We ran r²SCAN+rVV10 on a surface Cu atom (bonded to 9 Cu, and to C of the adsorbate; level with the adsorbate-free surface's top heavy atom; one of 3 alike) beside the adsorbed product of the step Ni(CO)4 → Ni(CO)3* + CO* on bare Cu(111) (coverage 1.14 per nm²) (remark: the product may have lower forms) and found that its minimum bond distance r_min(Cu–Cu) is 2.49 Å, its longest Cu–Cu bond length is 2.55 Å and its distance from surface Cu to the bonded C atom of the adsorbate is 2.03 Å.